DFT results

r²SCAN-D4/SMD//B3LYP-D4 with no outer waters run on reaction of aqueous TaF5(H2O)2 with F⁻ to form TaF6⁻ and 2 H2O (remark: the same calculation in ωB97M-V/SMD missed its lab check; the method's mean absolute error on like measurements is 8.8 log units) finished: decadic logarithm of the complexation constant at 25 °C = 30.1
B2GP-PLYP-D3(BJ)//ωB97X-D3(BJ) run on vapor-phase elimination of atomic I from SiFClI to give SiFCl (remark: not checked against measurements) finished: BDE(0 K) = 1.34 eV
ωB97M-V without VV10//ωB97X-D3(BJ) run on gaseous CrBr4, name: chromium tetrabromide finished: permanent dipole moment = 0.00 D
DFT (r2SCAN) run on glassy InGaZnO4, O atom (bonded to 2 In and 1 Ga; 3.65 Å from the defect) at an O vacancy holding two H (charge +2; as one H on metal and a hydroxyl; the missing O was bonded to 2 In and 1 Zn; nearest metals In at 2.0 Å, In at 2.3 Å, Zn at 2.7 Å, Ga at 3.4 Å and Ga at 3.6 Å) (remark: such values missed their lab check; a learned potential made the glass; the structure isn't a minimum in HSE06) finished: ¹⁷O quadrupole coupling constant (C_Q) = 6.42 MHz, EFG tensor asymmetry = 0.32